Computed values

Calculations on GdSiSe$_{3}$ (P2$_{1}$/c, #14) with r2SCAN yield a V/N of 25 Å³/atom.
Calculations on Co$_{2}$CuTe (P4mm, #99) with r2SCAN yield a V/N of 17 Å³/atom.